Simulation summary

ordered MgSe0.5S0.5 in R-3m, rhombohedral by DFT-r2SCAN -> hole Fröhlich polaron binding energy 93 meV, electron Fröhlich polaron binding energy 56 meV
AlNbO4 in Pbcn, orthorhombic by DFT-r2SCAN -> Al root mean square displacement (1D RMSD) at 298 K 0.060 Å, Nb root mean square displacement (1D RMSD) at 298 K 0.056 Å, O root mean square displacement (1D RMSD) at 298 K 0.065 Å
BaMn3(PO4)3 in Imma, orthorhombic by r2SCAN+U -> F_vib including zero-point energy at 50 K 84 meV per atom, F_vib including zero-point energy at 100 K 82 meV per atom, F_vib including zero-point energy at 200 K 74 meV per atom, F_vib including zero-point energy at 298 K 58 meV per atom, F_vib including zero-point energy at 600 K -21 meV per atom, F_vib including zero-point energy at 1000 K -178 meV per atom
CaNi(CO3)2 in R-3, rhombohedral by r2SCAN+U and HSE06 -> optical permittivity ε_opt 2.90, ε_ionic 4.59, real part of the refractive index 1.70, birefringence 0.207, sub-bandgap reflectance 0.068, electronic part of the polarisability (α_el) 9.76 Å³ per formula unit